DFT results

gas-phase reaction MoO2Br2 + Si(OSiH3)3 → MoOBr2 + Si(O)(OSiH3)3, second reactant: a molecular model of an E′ centre, which is a threefold Si with an unpaired electron; surface modeled: silica by collision-limit rate theory on ωB97M-V//ωB97X-D3(BJ) (remark: not checked against measurements; no saddle was found, and the real rate may be far lower; the pair has a much lower bound form, so the molecule may stay on the site instead; the pair may be trapped as a complex) → log10 of an upper bound on the reaction probability per collision (100 °C, high-pressure limit) -6.1, log10 of an upper bound on the reaction probability per collision (200 °C, high-pressure limit) -4.6, log10 of an upper bound on the reaction probability per collision (300 °C, high-pressure limit) -3.6, log10 of an upper bound on the reaction probability per collision (400 °C, high-pressure limit) -2.9
the gas-phase ligand exchange HfCl4 + AlI3 → HfCl3I + AlClI2 by collision-limit rate theory on ωB97M-V//ωB97X-D3(BJ) (remark: not checked against measurements; no saddle was found, and the real rate may be far lower) → log10 of an upper bound on the reaction probability per collision (100 °C, high-pressure limit) -0.2, log10 of an upper bound on the reaction probability per collision (200 °C, high-pressure limit) -0.2, log10 of an upper bound on the reaction probability per collision (300 °C, high-pressure limit) -0.1, log10 of an upper bound on the reaction probability per collision (400 °C, high-pressure limit) -0.1